Computed values

Interstitial Ru (Ruᵢ) in 4H-silicon carbide (space group P6₃mc, #186) (4H polytype, charge +1, spin 1/2, about Cs symmetry, nucleus: Ru with 6 Si at 2.14 to 2.63 Å and 6 C at 2.19 to 2.35 Å, part of the defect and with the most spin) was studied in DD-PBE0 on HSE06 geometries, where its N↑ − N↓ in the atom's Voronoi cell equals 0.504 electrons.